triclinic Ge1 O6 Si1 Sn1 (space group P1, No. 1), biaxial ε<sub>∥</sub> = +0.8%, (010) plane; r²SCAN; maximum distance from Si to its first-shell neighbors: 1.637 Å; strain component in the direction normal to (010): -0.862 %
orthorhombic La1 O4 W1 (space group Cmmm, No. 65); r²SCAN; V/N: 14.4 A^3/atom
YMnRh2 (space group P4/mmm); MVS; density of states N(E) averaged over approximately E<sub>F</sub> ± 0.2 eV: 0.354 states/eV per atom; mean Fermi speed: 6.064 10⁵ m/s; spin polarization P close to the Fermi level: -6.33 %; maximum atom-resolved spin moment: 4.146 μB
cubic Hf7 Te1 (space group Fm-3m, No. 225); MACE-MPA-0 (machine-learned potential); formation energy from the elements: -0.06 eV/atom
Hg2Mg3S4Se (space group R3m); mBJ; hole effective mass (harmonic mean over directions): 0.536 m_e
Cd3Zn2Se4Te (space group R3m); HSE06; V/N: 27.8 A^3/atom
orthorhombic Cs3 Nb1 Se2 Te2 (space group Fmm2, No. 42); PBEsol; V/N: 43.1 A^3/atom
Hg3SeTe2 (space group C2); PBEsol; formation energy from the elements: -0.15 eV/atom
rhombohedral As4 C5 (space group R3c, No. 161); optB88-vdW; hole effective mass (harmonic mean over directions): 0.983 m_e
rhombohedral Fe3 Pd4 (space group R3, No. 146); r²SCAN; density: 10.06 g/cm^3; average nearest-neighbor distance: 2.636 Å; a-axis lattice constant: 7.108 Å; c lattice constant: 6.714 Å; mean Pd-site bond distance (CN = 12): 2.714 Å
tetragonal Ce1 Co2 Ga2 (space group I4/mmm, No. 139); PBEsol; V/N: 15.9 A^3/atom
orthorhombic Cl2 Li5 P1 S4 (space group Amm2, No. 38), uniaxially strained by -3% along [010]; PBEsol; theoretical lowest direct bandgap: 2.600 eV